Simulation summary

We ran DFT (r2SCAN) on TiZr$_3$Hf$_3$N$_8$ (R$\bar{3}$m) and found that its formation energy is -1.9 eV per atom.

When Zn$_2$PdRh$_2$NiMg$_2$ (P$\bar{4}$m2) is calculated with DFT (r2SCAN), the formation energy is -0.5 eV per atom.

When AlCrZr (Imma) is calculated with DFT (r2SCAN), the formation energy is -0.3 eV per atom.

When Rh$_7$Zr (Fm$\bar{3}$m) is calculated with DFT (r2SCAN), the formation energy is -0.4 eV per atom.

We ran DFT (r2SCAN) on NbZrN$_2$ (Pbcm) and found that its formation energy is -1.6 eV per atom.

When CsAg2MoBr8 (P-1) is calculated with r2SCAN+U+rVV10, the formation energy is -0.8 eV per atom.

We ran DFT (r2SCAN) on Zn$_2$AgSr (Pmn2$_1$) and found that its formation energy is -0.2 eV per atom.

When Pt$_3$IrLa$_2$As$_4$ (P$\bar{4}$m2) is calculated with DFT (r2SCAN), the formation energy is -1.0 eV per atom.

When Sc2MgZrC (P4/mmm) is calculated with DFT (r2SCAN), the formation energy is -0.4 eV per atom.

When CdAgCsF$_6$ (Imma) is calculated with DFT (r2SCAN), the formation energy is -2.0 eV per atom.

When BaTaSbS6 (P312) is calculated with r2SCAN+rVV10, the formation energy is -1.0 eV per atom.

When Ba6GaGe2 (Immm) is calculated with DFT (r2SCAN), the formation energy is -0.5 eV per atom.

We ran r2SCAN+rVV10 on Y$_4$Sr$_2$Sb$_3$N$_2$ (I4/mmm) and found that its formation energy is -1.5 eV per atom.

We ran DFT (r2SCAN) on VSr$_2$N$_3$ (Cmce) and found that its formation energy is -1.4 eV per atom.

We ran DFT (r2SCAN) on Co$_5$V$_4$ (I4/mmm) and found that its formation energy is 0.0 eV per atom.

We ran DFT (r2SCAN) on Ag$_2$NaF$_3$ (Pmmn) and found that its formation energy is -1.7 eV per atom.